DFT results

| Crystal | Space group | System | Theory | Remark | Result |
|---|---|---|---|---|---|
| Mo | Im-3m | Ag solute atom at an Mo lattice site, coherent TB on (112), | RPBE on r2SCAN geometries | not checked against measurements | ΔE_seg (site adjacent to the fault plane, nearest position, negative = segregation favored) -0.287 eV; minimum segregation energy among sites near the fault, negative if attractive -0.368 eV |
| C | Fd-3m | Au on C's site, charge -1, 2 unpaired electrons, no free-carrier scattering, 1e20 defects/cm³ | r2SCAN + T-matrix and Boltzmann transport | this method missed its lab check on dopants that give free carriers; leaves out scattering by the defect's spin or reorientation; rough, as its spin state depends on the k-points | drop in κ_lat at T = 300 K 88 %; extra thermal resistivity at T = 300 K 3.1 m K/kW |